DFT results

DFT (PBEsol) gives a (010)-oriented surface of lithium hafnate (Li₂HfO₃) (C2/c) (8.9 Å thin film) a surface energy σ of 2.60 J m⁻².

r2SCAN+rVV10 gives a (010)-oriented surface of TaNb₂CN₂ (Immm) (4.4 Å thin film) (remark: doubtful: it includes the strain energy of another functional's geometry) a surface energy σ of 1.52 J m⁻².

DFT (PBE) predicts that a (110)-oriented surface of indium monotelluride (InTe) (C2/m) (16.6 Å thin film) (remark: doubtful: it includes the strain energy of another functional's geometry) has a surface energy σ of 0.10 J m⁻².

PET-MAD-S 1.6 (machine-learned potential) gives the (110) surface of Nb3W (Fm-3m) (4.6 Å film) a surface energy σ of 2.53 J m⁻².